Simulation summary

Formula  Symmetry  Case  Theory  Remark  Result
Fe6PtPd  Fm-3m  +1% uniaxial strain along [001]  MS2  -  density of states within about 0.2 eV of the Fermi level 0.996 states/eV per atom; spin polarisation near the Fermi level -70.35 %; largest spin moment on one atom 2.879 μB; energy relative to the unstrained cell -0.744 meV/atom; uniaxial stress, positive in tension -1.397 GPa
rhombohedral Ag2 La4 Mg1 Zn1  #166  -0.5% axial strain in the [0001] direction  r2SCAN  -  density of states within about 0.2 eV of the Fermi level 1.028 states/eV per atom; energy relative to the unstrained cell 0.170 meV/atom; uniaxial stress, positive in tension -0.331 GPa
trigonal Hf1 Re1 S6 Sn1  #156  -  LDA  -  density of states within about 0.2 eV of the Fermi level 0.354 states/eV per atom; spin polarisation near the Fermi level 29.13 %; largest spin moment on one atom 0.603 μB
rhombohedral Ga1 Pd2 Y4 Zn1  #166  in the Y4Cu2ZnGa lattice  r2SCAN+rVV10  -  density of states within about 0.2 eV of the Fermi level 0.582 states/eV per atom
monoclinic Ge4 Ni1 Pd2 Pt1  #6  +1.5% axial strain in the [001] direction  r2SCAN  -  density of states within about 0.2 eV of the Fermi level 0.297 states/eV per atom; energy relative to the unstrained cell 1.336 meV/atom; uniaxial stress, positive in tension 1.862 GPa
Ni3Cu2Ga  Cmmm  +3% uniaxial strain along [001]  r2SCAN  -  density of states within about 0.2 eV of the Fermi level 0.562 states/eV per atom; energy relative to the unstrained cell 2.015 meV/atom; uniaxial stress, positive in tension 1.955 GPa
Co5Al  P-62m  -  r2SCAN  -  density of states within about 0.2 eV of the Fermi level 0.657 states/eV per atom; spin polarisation near the Fermi level -56.67 %; largest spin moment on one atom 1.787 μB
cubic Ga1 Pd2 Zr1  #225  -  PBEsol+SOC  -  density of states within about 0.2 eV of the Fermi level 0.653 states/eV per atom
trigonal Hf1 Sn1 Ta1 Te6  #156  -  SCAN  -  density of states within about 0.2 eV of the Fermi level 0.455 states/eV per atom
Ir2Co2PtAl5  C2/m  -  optB88-vdW  -  density of states within about 0.2 eV of the Fermi level 0.311 states/eV per atom
tetragonal Al1 Ni6 S2  #107  -  r2SCAN  -  density of states within about 0.2 eV of the Fermi level 0.567 states/eV per atom
AuSi4As2  C2/m  on the lattice of AuSi4P2  r2SCAN  -  density of states within about 0.2 eV of the Fermi level 0.241 states/eV per atom
Zn4GeSb3  Pm-3m  -  LDA  doubtful  density of states within about 0.2 eV of the Fermi level 0.453 states/eV per atom
monoclinic Rh3 Te4  #12  in the Ti3Te4 lattice  PBEsol  -  density of states within about 0.2 eV of the Fermi level 0.399 states/eV per atom
monoclinic Ag1 Au1 S2  #12  (010) in-plane biaxial strain of +2.25%  PBEsol+D3(BJ)  -  density of states within about 0.2 eV of the Fermi level 0.155 states/eV per atom; mean Fermi velocity 4.714 10⁵ m/s; energy relative to the unstrained cell 4.335 meV/atom; mean in-plane stress, positive in tension 1.768 GPa
tetragonal Ag6 Ir1  #139  -  HISS  -  density of states within about 0.2 eV of the Fermi level 0.405 states/eV per atom